Computed values

## GaAs (F-43m), Cr on Ga's site at the perfect screw dislocation, Burgers vector 1/2⟨110⟩, line along ⟨110⟩, core structure: glide set, reconstructed with a double period, one defect per 16.0 Å of line
dielectric-dependent r2SCAN hybrid on r2SCAN geometries results
remark: the same calculation in r2SCAN missed its lab check in Si
segregation energy to the dislocation for charge state -1, sign chosen so that positive means attraction: 1.12 eV

## cubic Si (Fd-3m), interstitial Au in the core of the full 60° dislocation, Burgers vector 1/2⟨110⟩, line along ⟨110⟩, glide plane (111), core structure: glide set, with a 5/7 ring and its core atoms paired along the line, one defect per 15.4 Å of line
r2SCAN results
remark: this method missed its lab check; the clean dislocation would itself be charged
segregation energy to the dislocation for charge state +1, sign chosen so that positive means attraction: 1.91 eV

## cubic SiC (F-43m), interstitial Li at the full screw dislocation core, Burgers vector 1/2⟨110⟩, line along ⟨110⟩, core structure: glide set, reconstructed with a double period, one defect per 12.3 Å of line
r2SCAN results
remark: this method missed its lab check in Si
defect–dislocation interaction energy, attraction counted as positive, Fermi energy 0.28 eV above the valence band edge: 0.74 eV
defect–dislocation interaction energy, attraction counted as positive, Fermi energy 1.72 eV above the valence band edge: 1.31 eV

## InP (F-43m), P vacancy at the perfect screw dislocation, Burgers vector 1/2⟨110⟩, line along ⟨110⟩, core structure: glide set, reconstructed with a double period, one defect per 16.7 Å of line
HSE06 on r2SCAN geometries results
remark: the same calculation in r2SCAN missed its lab check in Si; may include the metastable core's own relaxation
defect–dislocation interaction energy, attraction counted as positive, Fermi energy 0.55 eV above the valence band edge: 1.61 eV
defect–dislocation interaction energy, attraction counted as positive, Fermi energy 1.25 eV above the valence band edge: 1.88 eV

## cubic AlSb (F-43m), substitutional Au on the Al site at the Al-core 30° Shockley partial, Burgers vector 1/6⟨112⟩, line along ⟨110⟩, glide plane (111), core structure: glide set, with its core atoms paired along the line, one defect per 17.5 Å of line
HSE06 on r2SCAN geometries results
remark: the same calculation in r2SCAN missed its lab check in Si
binding energy to the dislocation (positive = attractive) for a mid-gap Fermi level, charge state 0 at the core and -2 in the bulk: 0.83 eV
segregation energy to the dislocation for charge state 0, sign chosen so that positive means attraction: 1.48 eV
segregation energy to the dislocation for charge state -2, sign chosen so that positive means attraction: 0.01 eV